Calculated properties

r²SCAN run on CaNi₄P₃ [Pnma] finished: magnetic moment = 0.00 μ_B/atom
r²SCAN with independent particles and HSE06's gap run on AgRhS2 [P21/m], gap: HSE06, wavelength: 589, thickness: 500 finished: polarization anisotropy of the absorption onset = 0.02 eV, absorption coefficient at 589 nm = 9.28 per μm, photovoltaic efficiency limit for an absorber thickness of 500 nm = 19.0 %, independent-particle electronic dielectric constant = 10.51
r²SCAN run on La₃Ni₄Ga₄ [I-43m], (110) surface plane finished: work function Φ = 2.58 eV
r²SCAN run on Ba₅La₃S₈ [R-3m] finished: G = 32 GPa, elastic modulus (E) = 81 GPa